Relaxed structures from a DFT study of these cases:
- a 2-atom Mn cluster on bare wurtzite ZnO(10-10)
- a single Mn adatom on bare wurtzite ZnO(10-10)
- a 3-atom Mn cluster on bare wurtzite ZnO(10-10)
- a 4-atom Mn cluster on bare wurtzite ZnO(10-10)
- a 5-atom Mn cluster on bare wurtzite ZnO(10-10)
- a 6-atom Mn cluster on bare wurtzite ZnO(10-10)

They can include metastable forms and reference structures, such as a clean host or a free molecule. Learned potentials proposed many of the starting structures, and made any amorphous part.

A slab (Mn5O64Zn64, net moment 5 μB), relaxed in r2SCAN+rVV10 with the first 64 atoms held:
133
Lattice="12.9027 0 0 0 10.3924 0 0 0 27.8" pbc="T T F"
O 1.607 1.972 2
O 4.833 1.972 2
O 8.059 1.972 2
O 11.284 1.972 2
O 1.607 7.168 2
O 4.833 7.168 2
O 8.059 7.168 2
O 11.284 7.168 2
Zn 1.607 0.163 2.344
Zn 4.833 0.163 2.344
Zn 8.059 0.163 2.344
Zn 11.284 0.163 2.344
Zn 1.607 5.359 2.344
Zn 4.833 5.359 2.344
Zn 8.059 5.359 2.344
Zn 11.284 5.359 2.344
Zn 3.22 2.578 2.815
Zn 6.446 2.578 2.815
Zn 9.671 2.578 2.815
Zn 12.897 2.578 2.815
Zn 3.22 7.774 2.815
Zn 6.446 7.774 2.815
Zn 9.671 7.774 2.815
Zn 12.897 7.774 2.815
O 3.22 4.541 2.964
O 6.446 4.541 2.964
O 9.671 4.541 2.964
O 12.897 4.541 2.964
O 3.22 9.737 2.964
O 6.446 9.737 2.964
O 9.671 9.737 2.964
O 12.897 9.737 2.964
O 3.22 1.941 4.765
O 6.446 1.941 4.765
O 9.671 1.941 4.765
O 12.897 1.941 4.765
O 3.22 7.137 4.765
O 6.446 7.137 4.765
O 9.671 7.137 4.765
O 12.897 7.137 4.765
Zn 3.22 5.179 4.878
Zn 6.446 5.179 4.878
Zn 9.671 5.179 4.878
Zn 12.897 5.179 4.878
Zn 3.22 10.376 4.878
Zn 6.446 10.376 4.878
Zn 9.671 10.376 4.878
Zn 12.897 10.376 4.878
Zn 1.607 2.556 5.675
Zn 4.833 2.556 5.675
Zn 8.059 2.556 5.675
Zn 11.284 2.556 5.675
Zn 1.607 7.752 5.675
Zn 4.833 7.752 5.675
Zn 8.059 7.752 5.675
Zn 11.284 7.752 5.675
O 1.607 4.53 5.758
O 4.833 4.53 5.758
O 8.059 4.53 5.758
O 11.284 4.53 5.758
O 1.607 9.726 5.758
O 4.833 9.726 5.758
O 8.059 9.726 5.758
O 11.284 9.726 5.758
O 8.028 7.117 7.544
O 11.316 7.117 7.544
Zn 7.992 0.009 7.585
Zn 11.351 0.009 7.585
O 1.586 1.943 7.587
O 4.854 1.943 7.588
O 8.062 1.964 7.573
O 11.28 1.964 7.572
Zn 1.637 5.189 7.619
Zn 4.803 5.189 7.619
Zn 8.021 5.151 7.607
Zn 11.32 5.15 7.607
O 1.58 7.17 7.601
O 4.861 7.17 7.601
Zn 1.596 10.354 7.666
Zn 4.845 10.353 7.666
O 9.672 9.685 8.292
O 9.671 4.525 8.438
Zn 9.672 7.72 8.402
Zn 3.22 2.585 8.453
Zn 6.475 2.565 8.535
Zn 9.672 2.567 8.532
Zn 12.867 2.566 8.535
O 0.03 4.537 8.506
O 6.409 4.536 8.507
Zn 3.221 7.793 8.466
Zn 6.5 7.804 8.535
Zn 12.844 7.804 8.534
O 3.22 4.556 8.574
O 3.22 9.755 8.577
O 6.473 9.77 8.623
O 12.87 9.769 8.622
Zn 9.67 10.182 10.082
Zn 9.671 5.287 10.227
Zn 0.088 5.258 10.345
Zn 6.349 5.261 10.345
O 9.675 7.233 10.282
O 9.671 1.806 10.37
O 6.528 1.935 10.448
O 12.815 1.938 10.447
O 3.219 1.976 10.392
O 3.221 7.157 10.401
Zn 3.22 5.175 10.533
O 6.547 7.217 10.461
O 12.798 7.216 10.463
Zn 3.22 10.389 10.533
Zn 6.545 10.345 10.589
Zn 12.802 10.349 10.585
Zn 1.558 2.741 10.987
Zn 4.881 2.739 10.986
O 8.038 4.497 10.979
O 11.303 4.495 10.976
Zn 1.579 7.965 10.992
Zn 4.864 7.966 10.992
O 1.577 4.574 11.32
O 4.862 4.571 11.319
O 1.573 9.788 11.322
O 4.868 9.789 11.322
Zn 8.124 2.562 11.431
Zn 11.219 2.555 11.442
O 8.249 9.765 11.434
O 11.098 9.771 11.431
Zn 8.198 7.742 11.563
Zn 11.149 7.754 11.551
Mn 9.674 0.427 12.497
Mn 8.192 5.008 12.799
Mn 11.155 4.972 12.806
Mn 9.659 3.046 13.789
Mn 9.694 6.799 13.803

A slab (Mn5O64Zn64, net moment 5 μB), relaxed in r2SCAN+rVV10 with the first 64 atoms held:
133
Lattice="12.9027 0 0 0 10.3924 0 0 0 27.8" pbc="T T F"
O 1.607 1.972 2
O 4.833 1.972 2
O 8.059 1.972 2
O 11.284 1.972 2
O 1.607 7.168 2
O 4.833 7.168 2
O 8.059 7.168 2
O 11.284 7.168 2
Zn 1.607 0.163 2.344
Zn 4.833 0.163 2.344
Zn 8.059 0.163 2.344
Zn 11.284 0.163 2.344
Zn 1.607 5.359 2.344
Zn 4.833 5.359 2.344
Zn 8.059 5.359 2.344
Zn 11.284 5.359 2.344
Zn 3.22 2.578 2.815
Zn 6.446 2.578 2.815
Zn 9.671 2.578 2.815
Zn 12.897 2.578 2.815
Zn 3.22 7.774 2.815
Zn 6.446 7.774 2.815
Zn 9.671 7.774 2.815
Zn 12.897 7.774 2.815
O 3.22 4.541 2.964
O 6.446 4.541 2.964
O 9.671 4.541 2.964
O 12.897 4.541 2.964
O 3.22 9.737 2.964
O 6.446 9.737 2.964
O 9.671 9.737 2.964
O 12.897 9.737 2.964
O 3.22 1.941 4.765
O 6.446 1.941 4.765
O 9.671 1.941 4.765
O 12.897 1.941 4.765
O 3.22 7.137 4.765
O 6.446 7.137 4.765
O 9.671 7.137 4.765
O 12.897 7.137 4.765
Zn 3.22 5.179 4.878
Zn 6.446 5.179 4.878
Zn 9.671 5.179 4.878
Zn 12.897 5.179 4.878
Zn 3.22 10.376 4.878
Zn 6.446 10.376 4.878
Zn 9.671 10.376 4.878
Zn 12.897 10.376 4.878
Zn 1.607 2.556 5.675
Zn 4.833 2.556 5.675
Zn 8.059 2.556 5.675
Zn 11.284 2.556 5.675
Zn 1.607 7.752 5.675
Zn 4.833 7.752 5.675
Zn 8.059 7.752 5.675
Zn 11.284 7.752 5.675
O 1.607 4.53 5.758
O 4.833 4.53 5.758
O 8.059 4.53 5.758
O 11.284 4.53 5.758
O 1.607 9.726 5.758
O 4.833 9.726 5.758
O 8.059 9.726 5.758
O 11.284 9.726 5.758
O 4.873 1.912 7.535
O 1.579 1.936 7.553
O 11.283 1.949 7.584
O 8.028 1.961 7.585
Zn 1.551 5.198 7.59
Zn 4.9 5.202 7.582
O 8.034 7.139 7.594
O 1.607 7.154 7.567
O 4.838 7.156 7.561
O 11.313 7.15 7.599
Zn 4.873 10.337 7.615
Zn 1.567 10.361 7.603
Zn 8.085 10.372 7.625
Zn 11.275 10.357 7.64
Zn 8.04 5.16 7.667
Zn 11.285 5.169 7.657
O 3.222 4.483 8.319
Zn 3.25 2.521 8.388
Zn 6.401 2.613 8.523
Zn 9.651 2.588 8.459
Zn 12.901 2.601 8.467
Zn 0.037 7.773 8.54
Zn 3.229 7.781 8.493
Zn 9.665 7.78 8.46
O 3.206 9.74 8.452
O 6.479 9.714 8.51
O 0.013 4.565 8.612
O 6.415 4.581 8.63
O 9.67 4.553 8.573
Zn 6.407 7.743 8.566
O 9.677 9.748 8.579
O 12.891 9.746 8.568
Zn 3.307 5.115 10.076
Zn 3.199 0.021 10.267
Zn 6.547 0.057 10.346
O 3.235 1.976 10.279
O 3.263 7.074 10.312
O 0.03 1.974 10.412
O 6.37 2.007 10.414
O 9.656 1.95 10.392
O 9.672 7.17 10.4
Zn 0.049 5.223 10.546
Zn 9.654 5.195 10.526
O 6.34 7.125 10.479
O 0.108 7.189 10.472
Zn 9.673 10.36 10.539
Zn 12.867 10.382 10.452
Zn 6.334 5.143 10.614
Zn 1.674 2.764 11.006
Zn 8.016 2.77 10.999
Zn 11.273 2.785 10.962
Zn 7.993 7.917 11.003
Zn 11.325 7.938 11.001
O 4.864 9.735 11.029
O 8.023 4.593 11.33
O 11.318 4.6 11.305
O 1.629 9.743 11.274
O 8.033 9.75 11.322
O 11.308 9.765 11.349
O 4.634 4.493 11.439
O 1.777 4.626 11.352
Zn 1.762 7.67 11.484
Zn 4.764 7.782 11.542
Zn 4.742 2.449 11.608
Mn 3.272 5.472 12.576
Mn 4.686 10.3 12.836
Mn 2.127 9.79 13.11
Mn 3.512 7.742 13.895
Mn 4.106 9.805 15.308

A slab (Mn5O64Zn64, net moment 5 μB), relaxed in r2SCAN+rVV10 with the first 64 atoms held:
133
Lattice="12.9027 0 0 0 10.3924 0 0 0 27.8" pbc="T T F"
O 1.607 1.972 2
O 4.833 1.972 2
O 8.059 1.972 2
O 11.284 1.972 2
O 1.607 7.168 2
O 4.833 7.168 2
O 8.059 7.168 2
O 11.284 7.168 2
Zn 1.607 0.163 2.344
Zn 4.833 0.163 2.344
Zn 8.059 0.163 2.344
Zn 11.284 0.163 2.344
Zn 1.607 5.359 2.344
Zn 4.833 5.359 2.344
Zn 8.059 5.359 2.344
Zn 11.284 5.359 2.344
Zn 3.22 2.578 2.815
Zn 6.446 2.578 2.815
Zn 9.671 2.578 2.815
Zn 12.897 2.578 2.815
Zn 3.22 7.774 2.815
Zn 6.446 7.774 2.815
Zn 9.671 7.774 2.815
Zn 12.897 7.774 2.815
O 3.22 4.541 2.964
O 6.446 4.541 2.964
O 9.671 4.541 2.964
O 12.897 4.541 2.964
O 3.22 9.737 2.964
O 6.446 9.737 2.964
O 9.671 9.737 2.964
O 12.897 9.737 2.964
O 3.22 1.941 4.765
O 6.446 1.941 4.765
O 9.671 1.941 4.765
O 12.897 1.941 4.765
O 3.22 7.137 4.765
O 6.446 7.137 4.765
O 9.671 7.137 4.765
O 12.897 7.137 4.765
Zn 3.22 5.179 4.878
Zn 6.446 5.179 4.878
Zn 9.671 5.179 4.878
Zn 12.897 5.179 4.878
Zn 3.22 10.376 4.878
Zn 6.446 10.376 4.878
Zn 9.671 10.376 4.878
Zn 12.897 10.376 4.878
Zn 1.607 2.556 5.675
Zn 4.833 2.556 5.675
Zn 8.059 2.556 5.675
Zn 11.284 2.556 5.675
Zn 1.607 7.752 5.675
Zn 4.833 7.752 5.675
Zn 8.059 7.752 5.675
Zn 11.284 7.752 5.675
O 1.607 4.53 5.758
O 4.833 4.53 5.758
O 8.059 4.53 5.758
O 11.284 4.53 5.758
O 1.607 9.726 5.758
O 4.833 9.726 5.758
O 8.059 9.726 5.758
O 11.284 9.726 5.758
O 4.816 1.935 7.544
O 4.835 7.129 7.544
O 8.064 7.13 7.546
O 1.63 1.946 7.577
O 11.292 1.94 7.572
O 8.056 1.951 7.566
Zn 1.599 5.167 7.639
Zn 4.831 5.173 7.614
Zn 8.07 5.173 7.62
Zn 11.28 5.169 7.647
O 1.628 7.141 7.585
O 11.258 7.144 7.586
Zn 11.29 10.346 7.649
Zn 1.595 10.358 7.634
Zn 4.801 10.361 7.608
Zn 8.091 10.368 7.613
O 6.442 9.74 8.435
Zn 6.411 2.549 8.455
Zn 0.011 2.585 8.452
Zn 3.253 2.574 8.507
Zn 9.672 2.566 8.457
O 3.23 4.543 8.547
O 6.451 4.513 8.521
Zn 3.269 7.76 8.511
Zn 6.449 7.776 8.47
Zn 9.621 7.791 8.515
Zn 12.895 7.77 8.455
O 3.212 9.727 8.534
O 9.656 4.535 8.582
O 12.893 4.55 8.578
O 12.901 9.735 8.565
O 9.672 9.756 8.564
O 6.407 1.923 10.332
Zn 6.409 5.2 10.334
O 6.439 7.128 10.284
Zn 6.499 10.307 10.291
O 0.015 1.948 10.376
O 3.282 1.95 10.398
O 9.661 1.939 10.386
Zn 3.201 5.161 10.427
O 3.297 7.128 10.413
O 12.9 7.144 10.388
O 9.598 7.175 10.415
Zn 3.196 10.369 10.418
Zn 9.694 5.231 10.46
Zn 12.899 5.174 10.539
Zn 9.63 10.32 10.528
Zn 0.003 10.36 10.518
Zn 1.654 2.736 10.993
Zn 8.012 2.655 10.99
Zn 11.292 2.749 10.969
Zn 1.654 7.927 10.975
Zn 11.251 7.949 10.978
O 4.848 9.667 11.198
O 4.84 4.437 11.338
O 1.632 4.56 11.344
O 11.256 4.564 11.336
O 1.633 9.748 11.319
O 7.993 9.734 11.299
O 11.28 9.77 11.317
O 8.036 4.526 11.392
Zn 4.873 2.429 11.541
Zn 4.92 7.691 11.487
Zn 7.981 7.817 11.515
Mn 5.269 0.088 12.909
Mn 4.977 5.383 12.998
Mn 7.628 5.596 12.978
Mn 6.473 7.827 13.706
Mn 5.839 6.034 15.39

A slab (Mn5O64Zn64, net moment 5 μB), relaxed in r2SCAN+rVV10 with the first 64 atoms held:
133
Lattice="12.9027 0 0 0 10.3924 0 0 0 27.8" pbc="T T F"
O 1.607 1.972 2
O 4.833 1.972 2
O 8.059 1.972 2
O 11.284 1.972 2
O 1.607 7.168 2
O 4.833 7.168 2
O 8.059 7.168 2
O 11.284 7.168 2
Zn 1.607 0.163 2.344
Zn 4.833 0.163 2.344
Zn 8.059 0.163 2.344
Zn 11.284 0.163 2.344
Zn 1.607 5.359 2.344
Zn 4.833 5.359 2.344
Zn 8.059 5.359 2.344
Zn 11.284 5.359 2.344
Zn 3.22 2.578 2.815
Zn 6.446 2.578 2.815
Zn 9.671 2.578 2.815
Zn 12.897 2.578 2.815
Zn 3.22 7.774 2.815
Zn 6.446 7.774 2.815
Zn 9.671 7.774 2.815
Zn 12.897 7.774 2.815
O 3.22 4.541 2.964
O 6.446 4.541 2.964
O 9.671 4.541 2.964
O 12.897 4.541 2.964
O 3.22 9.737 2.964
O 6.446 9.737 2.964
O 9.671 9.737 2.964
O 12.897 9.737 2.964
O 3.22 1.941 4.765
O 6.446 1.941 4.765
O 9.671 1.941 4.765
O 12.897 1.941 4.765
O 3.22 7.137 4.765
O 6.446 7.137 4.765
O 9.671 7.137 4.765
O 12.897 7.137 4.765
Zn 3.22 5.179 4.878
Zn 6.446 5.179 4.878
Zn 9.671 5.179 4.878
Zn 12.897 5.179 4.878
Zn 3.22 10.376 4.878
Zn 6.446 10.376 4.878
Zn 9.671 10.376 4.878
Zn 12.897 10.376 4.878
Zn 1.607 2.556 5.675
Zn 4.833 2.556 5.675
Zn 8.059 2.556 5.675
Zn 11.284 2.556 5.675
Zn 1.607 7.752 5.675
Zn 4.833 7.752 5.675
Zn 8.059 7.752 5.675
Zn 11.284 7.752 5.675
O 1.607 4.53 5.758
O 4.833 4.53 5.758
O 8.059 4.53 5.758
O 11.284 4.53 5.758
O 1.607 9.726 5.758
O 4.833 9.726 5.758
O 8.059 9.726 5.758
O 11.284 9.726 5.758
O 8.048 1.927 7.543
O 8.063 7.128 7.541
O 11.284 7.132 7.544
O 1.614 1.942 7.575
O 4.853 1.943 7.574
O 11.277 1.958 7.57
Zn 1.612 5.172 7.642
Zn 4.832 5.162 7.643
Zn 8.056 5.17 7.62
Zn 11.278 5.173 7.622
O 1.59 7.148 7.587
O 4.85 7.137 7.581
Zn 1.625 10.351 7.638
Zn 4.818 10.356 7.633
Zn 8.036 10.352 7.612
Zn 11.301 10.379 7.605
Zn 12.896 2.586 8.442
Zn 3.241 2.581 8.459
Zn 6.481 2.572 8.505
Zn 9.628 2.563 8.466
O 9.672 4.526 8.55
Zn 6.493 7.743 8.515
Zn 3.228 7.773 8.462
Zn 9.667 7.764 8.476
Zn 12.851 7.782 8.489
O 6.437 9.715 8.518
O 9.679 9.737 8.475
O 12.894 9.755 8.546
O 3.216 4.547 8.579
O 6.458 4.54 8.554
O 12.882 4.55 8.57
O 3.22 9.74 8.582
O 9.637 1.927 10.338
O 9.67 7.13 10.296
Zn 9.653 10.345 10.311
O 3.235 1.94 10.386
O 6.499 1.94 10.383
O 12.893 1.959 10.381
Zn 0.012 5.233 10.444
Zn 9.601 5.185 10.39
O 6.527 7.11 10.404
O 3.224 7.152 10.396
O 12.816 7.191 10.399
Zn 0.036 10.366 10.435
Zn 6.395 10.369 10.388
Zn 6.455 5.139 10.454
Zn 3.235 5.182 10.534
Zn 3.231 10.352 10.543
Zn 4.885 2.733 10.996
Zn 11.234 2.679 10.98
Zn 1.627 2.779 10.966
Zn 1.577 7.939 10.988
Zn 4.901 7.91 10.991
O 8.04 9.67 11.199
O 1.578 4.591 11.331
O 4.856 4.556 11.342
O 4.86 9.736 11.339
O 1.591 9.762 11.347
O 11.278 9.797 11.305
O 8.065 4.391 11.378
O 11.272 4.534 11.39
Zn 8.126 7.69 11.544
Zn 11.183 7.723 11.46
Zn 8.083 2.393 11.602
Mn 8.219 0.081 12.969
Mn 8.187 5.41 13.044
Mn 11.039 5.581 13.049
Mn 10.745 9.762 13.149
Mn 9.514 7.562 13.862

A slab (Mn5O64Zn64, net moment 5 μB), relaxed in r2SCAN+rVV10 with the first 64 atoms held:
133
Lattice="12.9027 0 0 0 10.3924 0 0 0 27.8" pbc="T T F"
O 1.607 1.972 2
O 4.833 1.972 2
O 8.059 1.972 2
O 11.284 1.972 2
O 1.607 7.168 2
O 4.833 7.168 2
O 8.059 7.168 2
O 11.284 7.168 2
Zn 1.607 0.163 2.344
Zn 4.833 0.163 2.344
Zn 8.059 0.163 2.344
Zn 11.284 0.163 2.344
Zn 1.607 5.359 2.344
Zn 4.833 5.359 2.344
Zn 8.059 5.359 2.344
Zn 11.284 5.359 2.344
Zn 3.22 2.578 2.815
Zn 6.446 2.578 2.815
Zn 9.671 2.578 2.815
Zn 12.897 2.578 2.815
Zn 3.22 7.774 2.815
Zn 6.446 7.774 2.815
Zn 9.671 7.774 2.815
Zn 12.897 7.774 2.815
O 3.22 4.541 2.964
O 6.446 4.541 2.964
O 9.671 4.541 2.964
O 12.897 4.541 2.964
O 3.22 9.737 2.964
O 6.446 9.737 2.964
O 9.671 9.737 2.964
O 12.897 9.737 2.964
O 3.22 1.941 4.765
O 6.446 1.941 4.765
O 9.671 1.941 4.765
O 12.897 1.941 4.765
O 3.22 7.137 4.765
O 6.446 7.137 4.765
O 9.671 7.137 4.765
O 12.897 7.137 4.765
Zn 3.22 5.179 4.878
Zn 6.446 5.179 4.878
Zn 9.671 5.179 4.878
Zn 12.897 5.179 4.878
Zn 3.22 10.376 4.878
Zn 6.446 10.376 4.878
Zn 9.671 10.376 4.878
Zn 12.897 10.376 4.878
Zn 1.607 2.556 5.675
Zn 4.833 2.556 5.675
Zn 8.059 2.556 5.675
Zn 11.284 2.556 5.675
Zn 1.607 7.752 5.675
Zn 4.833 7.752 5.675
Zn 8.059 7.752 5.675
Zn 11.284 7.752 5.675
O 1.607 4.53 5.758
O 4.833 4.53 5.758
O 8.059 4.53 5.758
O 11.284 4.53 5.758
O 1.607 9.726 5.758
O 4.833 9.726 5.758
O 8.059 9.726 5.758
O 11.284 9.726 5.758
O 1.6 7.132 7.55
O 8.06 1.927 7.57
O 11.282 1.926 7.569
O 1.593 1.956 7.568
O 4.847 1.956 7.568
Zn 1.591 5.176 7.615
Zn 4.848 5.176 7.615
Zn 8.068 5.176 7.633
Zn 11.276 5.175 7.634
O 4.84 7.132 7.55
O 8.032 7.151 7.594
O 11.31 7.15 7.593
Zn 1.55 10.375 7.595
Zn 4.889 10.375 7.595
Zn 8.06 10.334 7.657
Zn 11.285 10.333 7.657
Zn 3.22 2.594 8.405
O 3.22 9.742 8.376
Zn 6.462 2.568 8.467
Zn 9.671 2.583 8.45
Zn 12.88 2.567 8.466
O 3.22 4.547 8.542
Zn 0.043 7.792 8.516
Zn 3.22 7.773 8.458
Zn 6.397 7.794 8.516
Zn 9.671 7.766 8.467
O 6.443 4.537 8.562
O 9.671 4.549 8.579
O 12.899 4.536 8.562
O 9.672 9.73 8.58
O 0.009 9.759 8.605
O 6.432 9.761 8.602
Zn 3.22 10.312 10.182
O 3.219 1.921 10.32
Zn 3.221 5.315 10.344
O 3.221 7.232 10.308
O 0.005 1.909 10.392
O 6.434 1.911 10.393
O 9.671 1.944 10.375
Zn 6.511 5.257 10.413
Zn 12.832 5.255 10.416
O 9.672 7.143 10.405
O 0.072 7.203 10.429
O 6.367 7.205 10.431
Zn 9.672 5.173 10.538
Zn 9.672 10.359 10.528
Zn 0.065 10.304 10.562
Zn 6.379 10.305 10.559
Zn 1.619 2.664 11.012
Zn 4.818 2.663 11.014
Zn 8.051 2.743 10.991
Zn 11.291 2.741 10.992
Zn 8.036 7.951 11.011
Zn 11.308 7.951 11.011
O 1.605 4.539 11.27
O 4.837 4.539 11.274
O 8.029 4.563 11.339
O 11.313 4.561 11.339
O 8.036 9.774 11.339
O 11.309 9.775 11.34
O 1.761 9.77 11.381
O 4.683 9.776 11.373
Zn 1.671 7.732 11.57
Zn 4.771 7.733 11.574
Mn 3.227 9.735 12.825
Mn 1.769 5.356 13.011
Mn 4.683 5.353 13.015
Mn 3.224 7.301 13.793
Mn 3.23 4.69 15.041

A slab (Mn5O64Zn64, net moment 4.7 μB), relaxed in PBEsol with the first 64 atoms held:
133
Lattice="12.9027 0 0 0 10.3924 0 0 0 27.8" pbc="T T F"
O 1.607 1.972 2
O 4.833 1.972 2
O 8.059 1.972 2
O 11.284 1.972 2
O 1.607 7.168 2
O 4.833 7.168 2
O 8.059 7.168 2
O 11.284 7.168 2
Zn 1.607 0.163 2.344
Zn 4.833 0.163 2.344
Zn 8.059 0.163 2.344
Zn 11.284 0.163 2.344
Zn 1.607 5.359 2.344
Zn 4.833 5.359 2.344
Zn 8.059 5.359 2.344
Zn 11.284 5.359 2.344
Zn 3.22 2.578 2.815
Zn 6.446 2.578 2.815
Zn 9.671 2.578 2.815
Zn 12.897 2.578 2.815
Zn 3.22 7.774 2.815
Zn 6.446 7.774 2.815
Zn 9.671 7.774 2.815
Zn 12.897 7.774 2.815
O 3.22 4.541 2.964
O 6.446 4.541 2.964
O 9.671 4.541 2.964
O 12.897 4.541 2.964
O 3.22 9.737 2.964
O 6.446 9.737 2.964
O 9.671 9.737 2.964
O 12.897 9.737 2.964
O 3.22 1.941 4.765
O 6.446 1.941 4.765
O 9.671 1.941 4.765
O 12.897 1.941 4.765
O 3.22 7.137 4.765
O 6.446 7.137 4.765
O 9.671 7.137 4.765
O 12.897 7.137 4.765
Zn 3.22 5.179 4.878
Zn 6.446 5.179 4.878
Zn 9.671 5.179 4.878
Zn 12.897 5.179 4.878
Zn 3.22 10.376 4.878
Zn 6.446 10.376 4.878
Zn 9.671 10.376 4.878
Zn 12.897 10.376 4.878
Zn 1.607 2.556 5.675
Zn 4.833 2.556 5.675
Zn 8.059 2.556 5.675
Zn 11.284 2.556 5.675
Zn 1.607 7.752 5.675
Zn 4.833 7.752 5.675
Zn 8.059 7.752 5.675
Zn 11.284 7.752 5.675
O 1.607 4.53 5.758
O 4.833 4.53 5.758
O 8.059 4.53 5.758
O 11.284 4.53 5.758
O 1.607 9.726 5.758
O 4.833 9.726 5.758
O 8.059 9.726 5.758
O 11.284 9.726 5.758
O 1.614 1.945 7.584
O 4.857 1.947 7.589
O 8.047 1.933 7.56
O 11.288 1.962 7.578
Zn 1.612 5.17 7.644
Zn 4.828 5.157 7.645
Zn 8.045 5.174 7.614
Zn 11.291 5.179 7.618
O 1.585 7.148 7.594
O 4.848 7.134 7.589
O 8.062 7.135 7.559
O 11.286 7.14 7.559
Zn 1.626 10.354 7.636
Zn 4.809 10.36 7.628
Zn 8.032 10.356 7.609
Zn 11.311 10.383 7.602
Zn 0 2.599 8.456
Zn 3.24 2.584 8.467
Zn 6.48 2.574 8.523
Zn 9.641 2.572 8.455
Zn 3.223 7.774 8.463
Zn 6.482 7.751 8.514
Zn 9.671 7.773 8.48
Zn 12.857 7.788 8.504
O 6.431 9.722 8.529
O 9.682 9.744 8.479
O 3.216 4.55 8.598
O 6.459 4.544 8.582
O 9.671 4.536 8.55
O 12.88 4.564 8.602
O 3.218 9.743 8.598
O 12.897 9.763 8.568
O 9.675 7.143 10.319
Zn 9.674 10.375 10.297
Zn 0.07 0.001 10.443
O 3.238 1.94 10.405
O 6.507 1.948 10.433
O 9.665 1.954 10.35
O 12.9 1.98 10.41
Zn 9.6 5.196 10.364
O 3.219 7.147 10.405
O 6.513 7.109 10.426
O 12.82 7.206 10.433
Zn 6.35 10.383 10.388
Zn 6.426 5.136 10.476
Zn 0.035 5.251 10.476
Zn 3.23 5.181 10.551
Zn 3.227 10.357 10.555
Zn 11.256 2.724 11.005
Zn 1.64 2.802 10.98
Zn 4.875 2.751 11.006
Zn 4.879 7.927 10.984
Zn 1.589 7.965 10.993
O 8.025 9.671 11.142
O 11.297 9.823 11.316
O 8.06 4.389 11.422
O 1.582 4.605 11.383
O 4.847 4.566 11.394
O 11.268 4.586 11.439
O 4.85 9.741 11.378
O 1.597 9.778 11.391
Zn 8.102 7.688 11.489
Zn 11.227 7.727 11.506
Zn 8.118 2.341 11.581
Mn 8.371 10.271 12.901
Mn 8.349 5.44 12.957
Mn 10.717 5.596 12.982
Mn 10.601 9.837 13.03
Mn 9.609 7.767 13.594

A slab (Mn5O64Zn64, net moment 5 μB), relaxed in rev-vdW-DF2 with the first 64 atoms held:
133
Lattice="12.9027 0 0 0 10.3924 0 0 0 27.8" pbc="T T F"
O 1.607 1.972 2
O 4.833 1.972 2
O 8.059 1.972 2
O 11.284 1.972 2
O 1.607 7.168 2
O 4.833 7.168 2
O 8.059 7.168 2
O 11.284 7.168 2
Zn 1.607 0.163 2.344
Zn 4.833 0.163 2.344
Zn 8.059 0.163 2.344
Zn 11.284 0.163 2.344
Zn 1.607 5.359 2.344
Zn 4.833 5.359 2.344
Zn 8.059 5.359 2.344
Zn 11.284 5.359 2.344
Zn 3.22 2.578 2.815
Zn 6.446 2.578 2.815
Zn 9.671 2.578 2.815
Zn 12.897 2.578 2.815
Zn 3.22 7.774 2.815
Zn 6.446 7.774 2.815
Zn 9.671 7.774 2.815
Zn 12.897 7.774 2.815
O 3.22 4.541 2.964
O 6.446 4.541 2.964
O 9.671 4.541 2.964
O 12.897 4.541 2.964
O 3.22 9.737 2.964
O 6.446 9.737 2.964
O 9.671 9.737 2.964
O 12.897 9.737 2.964
O 3.22 1.941 4.765
O 6.446 1.941 4.765
O 9.671 1.941 4.765
O 12.897 1.941 4.765
O 3.22 7.137 4.765
O 6.446 7.137 4.765
O 9.671 7.137 4.765
O 12.897 7.137 4.765
Zn 3.22 5.179 4.878
Zn 6.446 5.179 4.878
Zn 9.671 5.179 4.878
Zn 12.897 5.179 4.878
Zn 3.22 10.376 4.878
Zn 6.446 10.376 4.878
Zn 9.671 10.376 4.878
Zn 12.897 10.376 4.878
Zn 1.607 2.556 5.675
Zn 4.833 2.556 5.675
Zn 8.059 2.556 5.675
Zn 11.284 2.556 5.675
Zn 1.607 7.752 5.675
Zn 4.833 7.752 5.675
Zn 8.059 7.752 5.675
Zn 11.284 7.752 5.675
O 1.607 4.53 5.758
O 4.833 4.53 5.758
O 8.059 4.53 5.758
O 11.284 4.53 5.758
O 1.607 9.726 5.758
O 4.833 9.726 5.758
O 8.059 9.726 5.758
O 11.284 9.726 5.758
O 1.615 1.942 7.601
O 4.856 1.946 7.607
O 8.049 1.934 7.577
O 11.279 1.961 7.597
Zn 8.052 5.156 7.648
O 1.591 7.148 7.611
O 4.845 7.134 7.606
O 8.06 7.128 7.569
O 11.286 7.134 7.571
Zn 8.033 10.346 7.634
Zn 11.306 10.37 7.63
Zn 4.832 5.147 7.675
Zn 1.615 5.161 7.672
Zn 11.282 5.161 7.651
Zn 1.624 10.34 7.667
Zn 4.809 10.347 7.658
Zn 3.24 2.567 8.528
Zn 9.636 2.556 8.53
Zn 12.899 2.576 8.51
Zn 9.668 7.744 8.534
Zn 3.226 7.761 8.527
O 9.679 9.734 8.534
Zn 6.481 2.556 8.581
O 6.46 4.539 8.636
O 9.671 4.532 8.625
O 12.883 4.554 8.645
Zn 6.484 7.729 8.569
Zn 12.856 7.769 8.552
O 6.434 9.717 8.582
O 12.893 9.757 8.624
O 3.217 4.547 8.652
O 3.217 9.743 8.659
O 9.644 1.933 10.432
O 9.671 7.136 10.384
Zn 9.658 10.343 10.374
O 3.237 1.935 10.479
O 6.511 1.94 10.498
O 12.899 1.959 10.471
Zn 0.022 5.221 10.542
Zn 9.6 5.174 10.484
O 3.221 7.147 10.482
O 6.519 7.103 10.484
O 12.822 7.192 10.487
Zn 0.047 10.358 10.531
Zn 6.363 10.362 10.462
Zn 6.454 5.116 10.561
Zn 3.235 5.168 10.63
Zn 3.223 10.34 10.647
Zn 4.884 2.724 11.144
Zn 11.246 2.669 11.134
Zn 1.631 2.77 11.12
Zn 1.582 7.932 11.139
Zn 4.894 7.899 11.131
O 8.03 9.681 11.297
O 11.272 4.543 11.54
O 1.579 4.595 11.484
O 4.855 4.559 11.494
O 4.858 9.737 11.489
O 1.585 9.767 11.51
O 11.273 9.818 11.451
O 8.072 4.392 11.551
Zn 8.107 7.682 11.616
Zn 11.206 7.717 11.574
Zn 8.108 2.36 11.733
Mn 8.235 5.492 13.149
Mn 8.245 10.368 13.078
Mn 10.99 5.612 13.16
Mn 10.586 9.793 13.21
Mn 9.589 7.628 13.811
